{"formula": "CdAs", "sg": "Pbca", "case": "(001) surface, 12.2 Å film", "xc": "HSE06@PBE", "theoretical smallest direct gap [eV]": 0.978}
{"formula": "Mg5Cd", "sg": "C2/m", "case": "neutral missing Cd atom, 36-atom cell, Mg-rich growth conditions", "xc": "PBE", "defect formation energy [eV]": 0.83}
{"formula": "Mo4S3Se5", "sg": "P3m1", "case": "Nb incorporated on the Mo sublattice (site 2 of 4), 1 in every 12 substituted", "xc": "PBEsol", "remark": "doubtful: it includes the strain energy of another functional's geometry", "energy of substitution [eV]": -0.60}
{"formula": "GaAlPAs", "sg": "R3m", "case": "neutral missing As atom, supercell of 28 atoms", "xc": "PBEsol", "net spin magnetization integrated over the cell [Bohr magnetons]": 1, "largest atomic spin magnetic moment [Bohr magnetons]": 0.132}
{"formula": "HfZrGeSiO8", "sg": "I-4", "xc": "PBEsol", "cell length a [Å]": 4.792, "lattice parameter c [Å]": 10.45}
{"formula": "rock-salt zirconium nitride", "sg": "Fm-3m", "xc": "PET-OMAD-S (machine-learned potential)", "E_f [eV atom⁻¹]": -1.97, "lab value": "formation enthalpy -366 kJ/mol (cubic)"}
{"formula": "Si3C2Ge", "sg": "I-4m2", "xc": "MACE-MPA-0 (machine-learned potential)", "compression modulus [GPa]": 144}
{"formula": "MgZn4SeTe4(100) surface", "sg": "Imm2", "case": "4.4-Å-thick slab", "xc": "PBEsol", "theoretical smallest direct gap [eV]": 2.200}